First-principles data

Compound	System	Theory	Remark	Initial-state O 1s binding-energy shift (relative to its element's mean in the defect-free film) [eV]	Initial-state O 1s binding-energy shift (relative to the same atom without the defect) [eV]
low-density non-crystalline InGaZnO₄ (mass density 5.53 g/cm³)	O atom (bonded to 1 In, 1 Ga and 1 Zn; to 1 In, 1 Ga and 2 Zn without the defect; 1.64 Å from the defect) at interstitial H (charge +1; as a hydroxyl; nearest metals Zn at 2.4 Å, Zn at 2.5 Å, Zn at 2.7 Å, In at 3.1 Å and Ga at 3.4 Å)	r2SCAN meta-GGA	not checked against measurements; a learned potential made the glass; includes a lasting rearrangement of the glass; without the cell's charged background, about 0.2 eV higher per unit of positive charge; with the core hole its sign may differ	0.03	-0.36